DFT results

ordered Cd₀.₂₅Hg₀.₇₅Se (P4̄3m, cubic) by B1WC (remark: doubtful: it includes the strain energy of another functional's geometry) -> ΔE_mix vs. F4̄3m CdSe and F4̄3m HgSe 8.457 meV atom⁻¹